We ran HSE06+D3 on trigonal AlGaGe2S6 (P312) and found that its crystallographic density Dx is 3.487 g/cc, its average nearest-neighbour interatomic distance is 2.269 Å, its lattice parameter a is 6.024 Å, its lattice parameter c is 6.581 Å, its mean Al–neighbor distance (6 nearest neighbors) is 2.455 Å and its mean Ga–neighbor distance (6 nearest neighbors) is 2.497 Å.
When the (110) surface of Ti4RuAg (P4/mmm) (8.5 Å film) is calculated with HSEsol, the density of states N(E) averaged over approximately EF ± 0.2 eV is 0.599 states/eV per atom.